We ran r2SCAN+U+rVV10 on a neutral vacant O site in MnCl₂·H₂O (Pnma) (O-rich) and found that its formation energy is 3.67 eV.

When a Nb₂B₃(110) slab (Cmcm) (top layer Nb, then Nb and B) is calculated with r2SCAN, the surface energy is 3.65 J/m².

We ran r2SCAN with HSE06 band edges on Li on Sr's site in SrTaF7 (P21/m) (remark: further charges may be stable) and found that its unpaired electrons (charge 0) is 1 and its unpaired electrons (charge -1) is 0.00.

When a rocksalt strontium sulphide(210) slab (Fm3̄m) (top layer a half-occupied layer of SrS, then SrS) is calculated with r2SCAN+rVV10, the outer atoms move out from slab middle (Sr) is -0.09 Å and the outer atoms move out from slab middle (S) is 0.00 Å.